Computed values

Calculations on the recoil ejection of MoCl2 from the surface of monolayer of MoS2 with S replaced by Cl at 2.9 per nm² (outward-normal kick to the whole MoCl2 group incl. shared ligands, 4 Mo-S and 4 Cl-Mo bonds to the surface, Mo 1.90 Å below the highest atom, 1.40 nm² cell, 0 K, one trajectory, 13.12 eV recoil) with r²SCAN molecular dynamics yield a z(14.8 fs) − z(0) for MoCl2 of 0.550 Å, a z(30.71 fs) − z(0) for MoCl2 of 1.05 Å, a z(49.44 fs) − z(0) for MoCl2 of 1.53 Å, a z(72.46 fs) − z(0) for MoCl2 of 2.06 Å, a z(97.45 fs) − z(0) for MoCl2 of 2.57 Å and a z(125.57 fs) − z(0) for MoCl2 of 3.06 Å.